DFT results

Calculations on the reaction B-N + H2O → B-OH + H-N of one molecule with one B-N bond in Si₂₈B₂₄N₅₄C₈H₁₀ model of amorphous SiBCN with 8 at.% hydrogen (at one 1.46 Å bond picked for a low transition state, with the attacked B bonded to 2 N and 1 C, and the leaving N to 1 B and 2 Si at angles of 109° and 114° to the bond, in the product) with r2SCAN+rVV10 (remark: the glass is a bond-switching model; the attacked bond doesn't fully break) yield a separation between the B under attack and the departing N of 1.66 Å, a distance of the molecule's oxygen atom from the attacked boron atom of 1.45 Å, a distance between the O of the molecule and the transferred H of 2.24 Å and a separation between the departing nitrogen and the hydrogen being transferred of 1.03 Å.